Calculated properties

## Gd–Ga co-doped polar o-phase Hf0.5Zr0.5O2 (Pca2_1) with Gd on 6.25% and Ga on 6.25% of cation sites, compensated by vacancies on 3.12% of O sites, stress-free, one quasi-random Hf14Zr14Gd2Ga2O62 cell
r²SCAN results
remark: not checked against measurements
polycrystalline bulk modulus in the Hill approximation: 201 GPa
Hill average of the shear modulus, μH: 92 GPa

## gas-phase reaction WF6 + SiH(NH2)3 → WHF5 + SiF(NH2)3, second reactant: a molecular model of a hydride on nitride; surface modeled: silicon nitride
transition-state theory with Eckart tunneling on ωB97M-V//ωB97X-D3(BJ) results
remark: not checked against measurements; part of the path wasn't followed, so the barrier may be higher
log₁₀ reaction probability per collision (100 °C, high-pressure limit): -12.6
log₁₀ reaction probability per collision (200 °C, high-pressure limit): -11.1
log₁₀ reaction probability per collision (300 °C, high-pressure limit): -10.2
log₁₀ reaction probability per collision (400 °C, high-pressure limit): -9.5

## Ir (Fm-3m), intrinsic stacking fault (ISF) on (111), under 3% tensile strain along the plane's normal, counting the work against that constant stress
RPBE on r²SCAN geometries results
remark: not checked against measurements
fault energy per unit area: 315 mJ/m²

## a-InGaZnO (In:Ga:Zn = 1:1:4), Zn atom (neighbours O at 1.94, 1.97 and 2.03 Å; H at 1.67 Å; nearest metal Zn at 2.78 Å; 1.67 Å from the defect) at an O vacancy holding two H (charge +2; as one H on metal and a hydroxyl; the missing O was bonded to 4 Zn; nearest metals Zn at 2.0 Å, Zn at 2.3 Å, Zn at 2.3 Å, Zn at 2.3 Å and Zn at 3.5 Å)
HSE06 ΔSCF on r²SCAN geometries results
remark: not checked against measurements; a learned potential made the glass; without the cell's charged background, about 0.2 eV higher per unit of positive charge
zinc 2p core-level binding energy minus its mean value in the film without defects: 0.27 eV

## Sb-doped puckered SnS monolayer, Sb on the Sn sublattice, free-standing
HSE06 results
remark: one charge is never the lowest in HSE06 (negative U); such values missed their lab check
E(+/0) - E_VBM: 1.64 eV
E_CBM - E(+/0): 0.59 eV
(+1/0) transition level referenced to vacuum: -3.57 eV
E(0/-) - E_VBM: 1.41 eV
E_CBM - E(0/-): 0.82 eV
(0/-1) transition level referenced to vacuum: -3.80 eV

## clean Mo(110), ordered monolayer of the carboxylic acid C12H24O3 (R-COOH → RCOO* + ½ H2, R = 11-hydroxyundecyl), 3.58 molecules per nm², 1 per cell
rev-vdW-DF2 results
remark: this kind of calculation missed its lab check; a carboxylate has bent over, and binds through its carbon too
ML thickness (top atom of uncoated substrate to top atom of film, leaving out H): 11.3 angstrom

## alpha-Al2O3, C substitutional on Al neighboring a C substitutional on Al, charge -4, C1 symmetry, local vibrational mode: the highest of 5, shared by the defect's C and C
RPBE at r²SCAN's lattice results
remark: its lab check passed, but had no case like this
harmonic vibrational frequency: 1823 cm⁻¹

## low-density a-InGaZnO4 (ρ = 5.24 g/cm³), O atom (bonded to 1 Ga and 3 Zn; 2.61 Å from the defect) at an O vacancy holding one H (charge -1; as H on metal; the missing O was bonded to 1 Ga and 2 Zn; nearest metals Zn at 1.6 Å, Ga at 1.7 Å, Zn at 2.1 Å, Zn at 2.8 Å and Zn at 3.7 Å)
r²SCAN results
remark: not checked against measurements; a learned potential made the glass; it may ionize in a larger cell; metals trap two of the electrons, and in HSE06 such forms are almost never as stable as charge +1; without the cell's charged background, about 0.2 eV higher per unit of positive charge; with the core hole its sign may differ
initial-state O 1s core-level binding energy shift relative to the O average in the defect-free film: 0.43 eV
O 1s binding energy shift in the initial-state approximation, relative to the same atom without the defect: 0.11 eV

## HfZrO4 (P21), interstitial N, an ordered alloy, in the growth that favours it most, with chemical potentials relative to the elements of -1.03 eV for N
r²SCAN with HSE06 band edges results
remark: a lower state may be missing; not checked against measurements
formation energy E_f of the defect with charge -3 for a Fermi level at the top of the valence band: 14.85 eV
formation energy (EF = Eg/2): 5.49 eV

## aqueous cleavage of the Si-H bond of Si(SiH3)(PH2)(OH)-H (a cluster model of silicon with phosphorus) by water, 3 further explicit waters, in pure water, associative path
ωB97M-V/C-PCM//B3LYP-D4 results
remark: this method missed its lab check; in ωB97M-V/SMD it lies below a neighboring minimum, so is no barrier from that side
free energy of activation from the separated reactants to the first transition state at 25 °C (Si–O bond formation with 2 hydrogen transfers): 87.7 kJ/mol

## inverse spinel Zn2SnO4 (P4122), Pb substitutional on Zn, on the 4c site with 4 O neighbours at a mean 1.99 Å
G0W0@r²SCAN + r²SCAN relaxation energies results
remark: spin-orbit coupling matters here, and is left out; the host's gap may be too narrow; not converged with the cell's size; not checked against measurements
E(2+/+) - E_VBM: 1.71 eV
E(+/0) - E_VBM: 2.11 eV

## tetragonal (P42/nmc) Hf0.5Zr0.5O2 with Ce on 37.5% of the cation sites, stress-free, one quasi-random Ce12Hf10Zr10O64 cell
HSE06 results
remark: not checked against measurements; the tetragonal cell is distorted, and is tetragonal only on average
ε∞ (mean): 4.97

## atomic Br adsorbed on Si-terminated ZrSi2(021) (axes c < a < b)
rev-vdW-DF2 results
ΔE_ZPE upon adsorption: 0.02 eV
q_Bader(ads): -0.60 e
adsorption-induced work function change at a coverage of one adsorbate per 0.92 nm²: -0.12 eV
top harmonic vibrational frequency of the adsorbed species: 170 cm⁻¹

## amorphous In-Ga-Zn oxide (In:Ga:Zn = 1:3:2), Ga atom (bonded to 4 O; 3.84 Å from the defect) at interstitial H (charge -1; as a hydroxyl; nearest metals Ga at 2.3 Å, Zn at 2.6 Å, Ga at 2.7 Å, Zn at 2.9 Å and Zn at 3.3 Å)
LAK on r²SCAN geometries results
remark: such values missed their lab check; a learned potential made the glass; metals trap two of the electrons, and in HSE06 such forms are almost never as stable as charge +1
⁷¹Ga QCC (C_Q): 9.8 MHz

## bare monoclinic WO3(001), ordered monolayer of the sulfonic acid C8H18O3S (R-SO3H → RSO3* + H*, R = octyl, H* on a surface anion)
rev-vdW-DF2 results
remark: not checked against measurements; a small difference, which magnifies errors; at one density or more, protons moved, so the layer isn't quite the equation's product
energy change per molecule added on taking the packing density from 1.84 to 3.69 per nm² (negative if energy is released): -1.9 eV

## the reaction CoI* → Co* + I* on Al/Co-terminated CoAl(110)
RPBE//rev-vdW-DF2 results
remark: the program warned about an electronic state; no saddle, as the path falls straight to the products
Ea along the proposed path (from the adsorbed reactant): 0.03 eV

## reaction H2O2 + SiH(OH)3 → H2O + Si(OH)4 in aqueous solution, undissociated molecules at 1 mol/L in pure water, no explicit solvent
r²SCAN-D4/SMD//B3LYP-D4 results
remark: checked against only a few measurements
ΔG of reaction (25 °C): -444.7 kJ/mol

## wurtzite GaN alloyed with Zn and Hf at 8.33% and 8.33% of the cation sites, respectively, stress-free, one quasi-random Ga40Zn4Hf4N48 cell, uniform polarization reversal through the layered hexagonal structure
r²SCAN+rVV10 results
remark: not checked against measurements
polarisation switching barrier: 363.5 meV per formula unit
energy of the switched state relative to the initial state, with the dopant sites unchanged: 1.0 meV per formula unit
half of the polarisation reversal 2P_s along the c-axis: 127.5 μC/cm²

## the reaction CH3CCHCCH3* → CH3CCHCCH2* + H* on Al-terminated RuAl(100)
harmonic transition-state theory on r²SCAN+rVV10//rev-vdW-DF2 results
remark: the same calculation in rev-vdW-DF2 missed its lab check on barriers
log10 of the forward rate coefficient in s⁻¹ at 200 °C: -1.1
log10 of the forward rate coefficient in s⁻¹ at 300 °C: 1.2
log10 of the forward rate coefficient in s⁻¹ at 400 °C: 2.9
log10(k_rev/s⁻¹) at 300 °C, per site at unit coverages: 4.7

## zincblende Si0.5Ge0.5, N substitutional on Si, an ordered alloy, in its lowest form at each charge
r²SCAN results
remark: the same atoms are lower as another defect; not checked against measurements
E(0/-) - E_VBM: 0.64 eV
pressure coefficient of ε(0/-1) − EV: 18 meV/GPa
pressure dependence of the (0/-1) level depth below EC, d(EC − ET)/dP: -36 meV/GPa

## aqueous-phase Si–O bond scission by H2O, assisted by H3PO4, in the SiF3–OB(OH)2 cluster model of borosilicate glass, 3 further explicit waters, etchant at 1 mol/L, associative path
LC-ωPBE-D3(BJ)/SMD//B3LYP-D4 results
remark: this method missed its lab check
G(reactant complex) − G(separated reactants) at 25 °C: 24.1 kJ/mol
Gibbs free energy of the first transition state (Si-O bond formation) relative to the separated reactants at 25 °C: 33.0 kJ/mol
free energy of intermediate 1 (adduct) at 25 °C with respect to the separated reactants: 16.1 kJ/mol
ΔG of the second intermediate vs. separated reactants (adduct, 25 °C): 6.5 kJ/mol
ΔG(INT3, adduct) vs. separated reactants at 25 °C: 39.3 kJ/mol
free energy of the Si–O bond-breaking transition state TS4 relative to the isolated reactants at 25 °C: 43.6 kJ/mol

## Al8Mo3 (C2/m), stoichiometric crystal, cell with β = 101°
PBEsol + transition-state theory with r²SCAN vibrations results
remark: the same calculation in r2SCAN missed its lab check on diffusion in compounds; a lower path may exist
local Arrhenius slope at 300 °C, as an activation energy, of the net-transport (not tracer) diffusivity of Mo in the b direction: 4.44 eV
base-10 logarithm of the net-transport diffusion coefficient of molybdenum along [010], as distinct from its tracer value, in cm²/s at 100 °C: -60.8
base-10 logarithm of the net-transport diffusion coefficient of molybdenum along [010], as distinct from its tracer value, in cm²/s at 300 °C: -39.9
base-10 logarithm of the net-transport diffusion coefficient of molybdenum along [010], as distinct from its tracer value, in cm²/s at 400 °C: -34.1

## Ga-Nb co-doped m-ZrO2 (P21/c), 6.25 cat% Ga and 6.25 cat% Nb, stress-free, one quasi-random Zr28Ga2Nb2O64 cell
r²SCAN+rVV10 results
effective coordination number of Ga: 5.4
d_mean(Ga), bond length: 2.003 angstrom
effective coordination number of Zr: 6.6
d_mean(Zr), bond length: 2.135 angstrom
effective coordination number of Nb: 6.5
d_mean(Nb), bond length: 2.038 angstrom

## aqueous-phase rupture of the Si–O linkage in Si(OSiH3)3-OH, a cluster mimicking SiO2, by HF2⁻ in the presence of NH4⁺, 3 further explicit waters, etchant at 1 mol/L, its parts already together, associative path
PBE0-D3(BJ)/SMD//B3LYP-D4 results
remark: this method missed its lab check
Gibbs energy of activation at 25 °C taken as the largest increase from the reactants or any preceding minimum: 55.5 kJ/mol
base-10 logarithm of the per-bond Eyring rate in s⁻¹ at 25 °C and a pre-associated etchant concentration of 1 mol L⁻¹: 3.1

## N substituting for O near the a-Al2O3/a-InGaZnO4 interface, 0.2 Å into the amorphous InGaZnO4 from interface 1
HSE06 results
remark: one site in one model; one charge is only metastable; the glass itself may hold the carrier; includes a wider rearrangement of the stack; this method missed its lab check
thermodynamic charge-state transition energy (+2/+1) measured from the valence band top of amorphous InGaZnO4: 2.65 eV

## reaction of adsorbed HI with adsorbed O to form adsorbed OH and adsorbed I on tungsten (110)
rev-vdW-DF2 results
remark: not checked against measurements
energy of reaction with all species adsorbed separately: -1.11 eV

## Ca2AgSi3 (Fmmm), r2SCAN structure, axes a < b < c
HSE06 results
areal ballistic conductance for transport normal to the (001) plane: 0.101 ×10¹⁵ S/m²
areal ballistic conductance for transport normal to the (100) plane: 0.147 ×10¹⁵ S/m²
areal ballistic conductance for transport normal to the (010) plane: 0.0890 ×10¹⁵ S/m²
areal ballistic conductance for transport normal to the (110) plane: 0.118 ×10¹⁵ S/m²
areal ballistic conductance for transport normal to the (101) plane: 0.133 ×10¹⁵ S/m²
areal ballistic conductance for transport normal to the (011) plane: 0.0949 ×10¹⁵ S/m²

## amorphous In-Ga-Zn oxide (In:Ga:Zn = 2:1:1), 12 O atoms (those within 4 Å of the defect) at an O vacancy holding one H (charge -1; as H on metal; the missing O was bonded to 2 In and 2 Zn; nearest metals Zn at 1.5 Å, In at 2.1 Å, In at 2.2 Å, Zn at 2.4 Å and In at 3.4 Å)
r²SCAN results
remark: not checked against measurements; a learned potential made the glass; it may ionize in a larger cell; metals trap two of the electrons, and in HSE06 such forms are almost never as stable as charge +1; without the cell's charged background, about 0.2 eV higher per unit of positive charge
average initial-state O 1s core-level binding energy shift relative to the same atoms in the defect-free structure: 0.00 eV

## Al0.75Sc0.25N:In (2.08 cat%), layered hexagonal structure with the layers fixed flat, stress-free, one quasi-random Al35Sc12InN48 cell
HSE06 on r²SCAN+rVV10 geometries results
remark: not checked against measurements
relative energy with respect to the wurtzite phase: 123.1 meV per formula unit

## unfunctionalized (10-10) face of ZnO in the wurtzite structure, surface Zn atom (bonded to 3 O, and to Cl of the adsorbate; 0.1 Å above the adsorbate-free surface's top heavy atom; one of 4 alike) beside the adsorbed product of the step HfCl3* → HfCl2* + Cl* (earlier: HfCl4 dissociates at its bond to Cl), coverage 0.75 per nm²
PBEsol ΔSCF on r²SCAN+rVV10 geometries results
remark: its lab check passed, but had no case like this; its calibration, in a metal, may not carry over; the product may have lower forms
Zn 2p3/2 binding energy (referenced to the vacuum level of the adsorbate-free surface, calibrated to one measured line): 1026.66 eV

## single Ca atom on free-standing pristine h-BN monolayer
rev-vdW-DF2 on r²SCAN+rVV10 geometries results
remark: the same calculation in r2SCAN+rVV10 missed its lab check
binding energy at the most stable site, relative to the free atom (positive = bound): 0.21 eV
ETS − E_free atom for penetration through the sheet: 7.50 eV

## gaseous GaMe(OiPr)⁺, singlet, cation of: isopropoxo(methyl)gallium
ωB97X-D3(BJ) results
zero-point energy: 3.675 eV